According to PBE, ordered NiAs0.5Sb0.5 (P-6m2, no. 187) (2 GPa) has a mean atomic volume of 16 Å³ per atom.
At the PET-OMAD-S (machine-learned potential) level, scandium tantalate (ScTaO4) (C2/c, no. 15) (10 GPa) shows a mean atomic volume of 10 Å³ per atom.
According to rigid-ion Morse (force field), SnGe2O6 (C2, no. 5) (ε_biax = -2% in the (010) plane) has a mean atomic volume of 17 Å³ per atom.
At the PET-MAD-S 1.6+D3(BJ) (machine-learned potential) level, LuY2Ni3Sb3 (P3m1) (+2% uniaxial strain along [11-20]) shows a mean atomic volume of 21 Å³ per atom.